At the r2SCAN meta-GGA level, a (10-10)-oriented hcp hafnium surface (5.5 Å film) shows a surface formation energy of 2.10 J/m2. At the DFT (PBEsol) level, a (100)-cut slab of dimanganese arsenide (about 7 Å thick, with Fe for the outermost Mn) shows a work function Φ of 4.34 eV.